- Co<sub>2</sub>Al<sub>2</sub>Ge (#164): DFT-r2SCAN crystal density 6.140 g/cm3, mean nearest-neighbour distance 2.409 Å, lattice parameter along the a axis 3.944 Å, lattice parameter c 4.906 Å, mean Al-site bond distance (CN = 11) 2.644 Å
- LuLaC<sub>2</sub> (#166): DFT-r2SCAN crystal density 8.065 g/cm3, mean nearest-neighbour distance 2.542 Å, lattice parameter along the a axis 3.670 Å, mean C-site bond distance (CN = 3) 2.488 Å
- ZrNbAl<sub>4</sub> (#216), biaxially strained by +1% in the (001) plane: DFT-r2SCAN crystal density 4.785 g/cm3, mean nearest-neighbour distance 2.755 Å, min. Nb–1NN distance 3.044 Å, d<sub>max</sub> from Nb to its first coordination shell 3.205 Å, strain along the (001) plane normal -0.439 %
- TaTiSi4 (F222): DFT-r2SCAN crystal density 6.648 g/cm3, mean nearest-neighbour distance 2.533 Å, mean separation ⟨d⟩ between titanium and its 10 closest neighbors 2.687 Å, mean separation ⟨d⟩ between tantalum and its 10 closest neighbors 2.693 Å